Relaxed structures from a DFT study of Cl on C's site next to vanadium (V, which isn't a vacancy) on Si's site in SiC (P63mc); 4H polytype, on the quasi-cubic site of C and the quasi-cubic site of Si

They can include metastable forms, forms that only their symmetry keeps from distorting, and reference structures, such as a clean host or a free molecule. Many lattices were held, and may come from another functional. Learned potentials proposed many of the starting structures, and made any amorphous part.

A supercell with the defect (79 C, 1 Cl, 79 Si and 1 V atoms, net moment 2 μB), relaxed in HSE06:
160
Lattice="-6.1558 10.6622 0 7.6948 -2.6655 -10.0772 -12.3116 -5.3311 0" pbc="T T T"
Si -9.218 -0.008 -10.065
Si -3.074 0.002 -10.074
Si 0.002 0.013 -10.066
Si 4.613 2.662 -10.073
Si 1.541 7.992 -10.076
Cl -3.084 5.338 -8.314
C -6.15 -5.317 -8.182
C -3.097 -5.32 -8.185
C -7.674 -2.67 -8.181
C -4.612 -2.662 -8.185
C -1.539 -2.66 -8.182
C 1.514 -2.638 -8.198
C 4.634 -2.637 -8.192
C -9.226 -0.018 -8.18
C -6.154 -0.016 -8.185
C -3.082 -0.006 -8.18
C 0.008 0.023 -8.178
C 3.084 -0.006 -8.193
C -4.642 2.641 -8.198
C -1.574 2.606 -8.236
C 1.596 2.638 -8.226
C -10.769 2.672 -8.184
C -7.71 2.66 -8.191
C -6.198 5.335 -8.199
C 0.047 5.391 -8.228
Si -4.623 -6.221 -7.557
Si -3.083 -3.543 -7.55
Si -0.013 -3.546 -7.555
Si -7.701 -0.896 -7.557
Si -1.529 -0.87 -7.558
Si 4.624 -0.856 -7.558
Si 1.522 -0.847 -7.558
Si -6.187 1.745 -7.563
Si -9.247 1.754 -7.559
Si -3.075 1.77 -7.565
Si 3.096 1.77 -7.578
Si -7.745 4.433 -7.563
Si 0.011 7.109 -7.559
Si -6.145 -3.544 -7.547
Si -4.611 -0.897 -7.55
Si 0.024 1.848 -7.537
Si -4.874 4.302 -7.483
Si 1.508 4.391 -7.537
Si -3.085 7.419 -7.477
Si -0.926 4.089 -7.347
C -7.7 -6.22 -5.668
C -9.238 -3.561 -5.678
C -7.692 -0.891 -5.662
C -1.538 -0.887 -5.663
C 1.537 -0.889 -5.661
C -12.313 1.774 -5.66
C -9.236 1.774 -5.662
C -6.161 1.777 -5.673
C -3.078 1.786 -5.67
C -10.777 4.44 -5.664
C -7.699 4.44 -5.673
C -4.633 4.436 -5.667
C -6.153 7.106 -5.668
C -3.079 7.121 -5.663
C -3.085 -3.55 -5.645
C -6.15 -3.549 -5.643
C -10.754 -0.885 -5.64
C -4.615 -0.894 -5.645
C 0.002 1.76 -5.641
C -1.52 4.434 -5.628
Si -7.709 -2.669 -5.052
Si -3.072 0.01 -5.051
Si -3.067 5.326 -5.062
Si -6.162 -5.334 -5.047
Si -4.618 -2.662 -4.996
Si -1.536 -2.661 -5.047
Si -12.287 0.002 -5.007
Si -9.224 0 -5.028
Si -6.159 0.003 -5.049
Si 0 -0.004 -5.026
Si 3.074 0.005 -5.041
Si -4.616 2.645 -5.032
Si -1.528 2.65 -5.01
Si -13.831 2.674 -5.028
Si -10.771 2.664 -5.039
Si -7.701 2.663 -5.044
Si 1.537 2.665 -5.039
Si -9.235 5.327 -5.047
Si -6.175 5.34 -5.028
Si -4.63 8.009 -5.027
C -9.239 -5.333 -3.151
C -7.722 -2.673 -3.173
C -6.16 0.024 -3.173
C -3.071 0.026 -3.173
C -7.694 2.668 -3.162
C -4.618 2.668 -3.153
C -12.333 5.313 -3.173
C -9.22 5.318 -3.173
C -6.155 5.331 -3.151
C -3.08 5.33 -3.171
C -7.671 7.99 -3.172
C -4.61 7.995 -3.153
C -10.779 -2.668 -3.146
C -12.305 0.006 -3.128
C -9.229 0.004 -3.137
C -0.001 -0.006 -3.137
C -13.854 2.66 -3.149
C -10.773 2.665 -3.149
C -1.54 2.666 -3.132
C -4.62 -2.663 -3.042
Si -10.775 -4.442 -2.515
Si -7.701 -4.444 -2.529
Si -12.311 -1.774 -2.512
Si -9.249 -1.776 -2.517
Si -6.237 -1.732 -2.544
Si -3.001 -1.73 -2.54
Si -13.852 0.884 -2.518
Si -10.766 0.893 -2.505
Si -7.697 0.902 -2.514
Si -4.615 0.889 -2.527
Si -1.532 0.896 -2.507
Si -12.315 3.543 -2.516
Si -9.228 3.547 -2.52
Si -15.387 3.554 -2.516
Si -6.159 3.552 -2.523
Si -3.079 3.556 -2.519
Si -10.777 6.134 -2.543
Si -7.695 6.222 -2.519
Si -4.612 6.22 -2.522
Si -6.142 8.884 -2.511
C -6.339 -1.675 -0.702
C -2.907 -1.672 -0.7
C -10.784 6.028 -0.704
C -10.774 -4.439 -0.619
C -12.318 -1.766 -0.619
C -9.274 -1.776 -0.62
C -13.857 0.877 -0.624
C -10.773 0.893 -0.614
C -7.708 0.918 -0.62
C -4.615 0.89 -0.629
C -1.521 0.921 -0.614
C -15.381 3.55 -0.622
C -12.329 3.523 -0.621
C -9.222 3.532 -0.632
C -6.156 3.551 -0.636
C -3.081 3.557 -0.624
C -13.856 6.219 -0.63
C -7.693 6.222 -0.624
C -4.606 6.22 -0.634
V -10.781 8.002 -0.587
C -6.113 8.884 -0.625
Si -10.795 -2.664 -0.001
Si -7.737 -2.658 -0.025
Si -13.849 -2.648 0.001
Si -12.311 0.005 0.001
Si -9.236 0.005 0.001
Si -6.18 0.027 -0.02
Si -3.053 0.024 -0.017
Si -13.858 2.647 0
Si -4.622 2.67 -0.006
Si -15.396 5.326 -0.007
Si -12.326 5.297 -0.023
Si -9.236 5.302 -0.013
Si -6.141 5.324 -0.011
Si -7.662 8.016 -0.011

A supercell with the defect (79 C, 1 Cl, 79 Si and 1 V atoms, net moment 4 μB), relaxed in HSE06:
160
Lattice="-6.1558 10.6622 0 7.6948 -2.6655 -10.0772 -12.3116 -5.3311 0" pbc="T T T"
Si -6.152 -5.322 -10.075
Si -0.016 -5.32 -10.07
Si 1.525 -2.629 -10.072
Si 4.627 -2.627 -10.074
Si -6.191 -0.033 -10.076
Si -3.077 -0.008 -10.073
Si 0.022 -0.007 -10.064
Si -7.75 2.657 -10.076
Si 1.569 2.653 -10.062
Si 0.01 5.337 -10.068
Si 3.068 5.324 -10.076
Si -4.895 2.515 -9.968
Si -3.084 5.651 -9.963
Si -1.064 2.394 -9.878
C -6.157 -5.327 -8.19
C -3.08 -5.33 -8.192
C -7.693 -2.666 -8.191
C -4.616 -2.661 -8.191
C -1.54 -2.662 -8.195
C 1.538 -2.659 -8.182
C 4.616 -2.66 -8.189
C -9.238 0.002 -8.185
C -6.169 -0.003 -8.192
C -3.076 0.005 -8.193
C 0.003 -0.014 -8.172
C 3.073 0.004 -8.191
C -10.78 2.665 -8.193
C -7.709 2.661 -8.192
C -4.642 2.658 -8.162
C 1.56 2.673 -8.17
C -6.158 5.338 -8.193
C -0.001 5.333 -8.183
C -3.079 5.353 -8.158
C -1.539 2.67 -8.128
Si -4.621 -6.22 -7.556
Si -6.157 -3.55 -7.555
Si -3.078 -3.551 -7.559
Si -0.007 -3.545 -7.554
Si -7.704 -0.897 -7.551
Si -4.622 -0.884 -7.564
Si -1.538 -0.894 -7.552
Si 4.611 -0.882 -7.56
Si -9.248 1.776 -7.552
Si -7.699 4.441 -7.564
Si -0.003 7.115 -7.552
Si 1.538 -0.887 -7.545
Si -6.195 1.759 -7.527
Si -3.082 1.767 -7.547
Si 0.03 1.763 -7.544
Si 3.087 1.778 -7.547
Si 1.544 4.442 -7.547
Si -4.635 4.454 -7.549
Si -1.53 4.451 -7.541
Si -3.08 7.144 -7.526
C -7.714 -6.226 -5.688
C -9.234 -3.556 -5.653
C -6.168 -3.547 -5.672
C -3.072 -3.547 -5.677
C -10.777 -0.887 -5.655
C -7.702 -0.889 -5.657
C -4.622 -0.87 -5.693
C -1.546 -0.885 -5.66
C 1.532 -0.889 -5.655
C -12.319 1.779 -5.659
C -9.241 1.777 -5.659
C -6.166 1.776 -5.654
C -3.081 1.783 -5.663
C -10.777 4.433 -5.674
C -7.684 4.435 -5.695
C -4.616 4.442 -5.667
C -1.54 4.448 -5.658
C -6.161 7.11 -5.661
C 0.006 1.773 -5.648
C -3.086 7.111 -5.649
Si -6.164 -5.332 -5.039
Si -10.77 -2.666 -5.032
Si -7.692 -2.668 -5.034
Si -4.618 -2.657 -5.043
Si -1.549 -2.664 -5.04
Si -12.311 0.006 -5.033
Si -9.236 0.003 -5.033
Si -6.157 -0.003 -5.04
Si -3.087 0.003 -5.042
Si -0.006 -0.001 -5.033
Si 3.074 -0.004 -5.038
Si -10.779 2.674 -5.038
Si -7.701 2.673 -5.039
Si -4.62 2.666 -5.041
Si -1.535 2.667 -5.039
Si -9.231 5.331 -5.044
Si -6.161 5.329 -5.044
Si -3.079 5.331 -5.034
Si -4.627 7.999 -5.032
Si -1.544 8.005 -5.037
C -4.615 -2.469 -3.203
C -6.17 0.025 -3.15
C -3.065 0.036 -3.15
C -7.684 2.648 -3.152
C -4.613 2.667 -3.156
C -1.533 2.678 -3.151
C -12.488 5.233 -3.2
C -9.066 5.239 -3.208
C -6.121 5.332 -3.154
C -9.277 -5.333 -3.147
C -10.774 -2.663 -3.144
C -7.694 -2.667 -3.135
C -12.309 0.003 -3.147
C -9.237 0.002 -3.144
C -0.015 0.001 -3.145
C -13.875 2.635 -3.147
C -10.779 2.671 -3.143
C -3.075 5.323 -3.15
C -7.702 7.999 -3.145
C -4.626 7.994 -3.145
V -10.771 6.222 -2.923
Si -7.727 -4.465 -2.537
Si -10.794 -4.441 -2.524
Si -12.308 -1.769 -2.521
Si -9.233 -1.775 -2.519
Si -6.15 -1.746 -2.536
Si -3.083 -1.739 -2.539
Si -13.856 0.875 -2.524
Si -10.773 0.895 -2.521
Si -7.695 0.894 -2.523
Si -4.619 0.896 -2.528
Si -1.537 0.907 -2.525
Si -12.349 3.544 -2.538
Si -9.211 3.549 -2.535
Si -15.402 3.551 -2.526
Si -6.15 3.554 -2.529
Si -3.077 3.553 -2.523
Si -7.669 6.204 -2.537
Si -4.603 6.217 -2.52
Si -6.165 8.885 -2.52
C -10.794 -4.436 -0.627
C -12.31 -1.771 -0.626
C -9.236 -1.773 -0.623
C -6.176 -1.75 -0.623
C -13.85 0.876 -0.626
C -10.774 0.891 -0.624
C -7.694 0.889 -0.624
C -4.617 0.894 -0.625
C -1.535 0.902 -0.626
C -12.331 3.532 -0.621
C -9.235 3.509 -0.639
C -6.141 3.549 -0.633
C -15.401 3.552 -0.626
C -3.074 3.553 -0.626
C -13.893 6.223 -0.621
Cl -10.776 6.223 -0.584
C -7.646 6.247 -0.636
C -4.599 6.218 -0.624
C -9.218 8.912 -0.623
C -6.159 8.888 -0.622
Si -10.779 -2.661 0
Si -12.309 -0.002 0.001
Si -9.235 0.006 -0.001
Si -0.01 0.001 0
Si -4.612 2.67 -0.003
Si -3.075 5.324 0
